{"compound": "MgCaSi₂P₄", "space_group": "I4̄", "system": "(100)-oriented surface, film 12.6 angstroms in thickness", "method": "HSE06 hybrid DFT", "calculated band gap [eV]": 1.54}
{"compound": "GaIn₃TeSe₂S", "space_group": "Pm", "method": "r²SCAN+D3(BJ)", "hole mass (harmonic mean over directions) [m_e]": 0.271, "shear modulus (Hill average) [GPa]": 15.36, "Young's modulus (Hill average) [GPa]": 38.93, "energy of mixing from In4TeSe2S and Ga4TeSe2S in the Pm structure [meV/atom]": -0.239, "Poisson's ratio (Hill average)": 0.267}
{"compound": "Ca9In4N", "space_group": "P-1", "system": "neutral Ca interstitial, 28-atom cell, from the pure elements", "method": "PET-OMAD-S (machine-learned potential)", "defect formation energy [eV]": 1.18}
{"compound": "PdBa₂PH", "space_group": "P2₁/m", "system": "(010)-oriented surface, film 8.8 angstroms in thickness", "method": "HSE06 hybrid DFT", "electron affinity [eV]": 1.27}
{"compound": "Zn₄As₅P₃", "space_group": "P1", "method": "DFT (PBEsol)", "volume [Å³/atom]": 21.7}
{"compound": "V₃Ti", "space_group": "Cmcm", "system": "(001)-oriented surface, film 6.3 angstroms in thickness", "method": "HSEsol", "work function [eV]": 4.84}
{"compound": "SnBi₂CaO₆", "space_group": "R3", "system": "Sb atom occupying a Sn lattice site (Sb_Sn), 1 in every 4 substituted", "method": "DFT-LDA", "substitution energy [eV]": 2.23}
{"compound": "GaCu₂RuSc₄", "space_group": "R3̄m", "system": "neutral vacant Ga site (Va_Ga), pure-element reservoirs, 32-atom supercell", "method": "SevenNet-0 (machine-learned potential)", "defect formation energy [eV]": 1.79}
{"compound": "Mg2SeI2", "system": "Sb substituting for Se in a sheet, 1 in 7", "method": "HSE06 hybrid DFT", "lattice constant a [Å]": 4.071, "height between the outermost atoms [Å]": 6.536, "mean distance from the doped site to its 6 nearest neighbours [Å]": 2.928, "change in area per atom [%]": 2.373}
{"compound": "Sc₃GeN", "space_group": "Cmcm", "system": "Hf atom occupying a Sc lattice site (Hf_Sc) (14-fold site), 1 in every 18 substituted", "method": "r²SCAN+SOC", "density of states within about 0.4 eV of the Fermi level [states/eV per atom]": 0.591}
{"compound": "Zn₂STe", "space_group": "R3m", "system": "neutral vacant S site (Va_S), 28 atoms per supercell", "method": "PBE0@PBE", "calculated widest gap near the Fermi level [eV]": 2.353, "calculated gap between filled and empty levels [eV]": 2.353, "measured": "undoped ZnS0.5Te0.5 (alloy): band gap 2.36 eV"}
{"compound": "Mn2FeAl", "space_group": "P4mm", "system": "Ni substituting for Mn (next to 4 Al and 8 Mn), 1 in 16", "method": "r2SCAN meta-GGA", "remark": "doubtful", "lattice constant a [Å]": 2.684, "lattice constant c [Å]": 7.139, "mean distance from the doped site to its 12 nearest neighbours [Å]": 2.629, "change in volume per atom [%]": -0.342}
{"compound": "K₂N₂Cl", "system": "slab cut parallel to the (010) plane, ca. 8 Å thick, in the ordered crystal's own setting, outermost K sites occupied by Cs", "method": "DFT (PBEsol)", "work function [eV]": 1.13}
{"compound": "AgCo4MnTe2Se6", "space_group": "R3m", "method": "MACE-MPA-0 (machine-learned potential)", "bulk modulus [GPa]": 80}
{"compound": "Pt₃Pd₃Fe₂", "space_group": "Fmmm", "method": "SevenNet-l3i5 (machine-learned potential)", "remark": "not the ground state", "volume [Å³/atom]": 14.8}
{"compound": "Al₂Ga₃InP₆", "space_group": "C222", "system": "B atom occupying an Al lattice site (B_Al), 1 in every 4 substituted", "method": "HSE06 hybrid DFT", "calculated widest gap near the Fermi level [eV]": 1.991, "calculated gap between filled and empty levels [eV]": 1.991}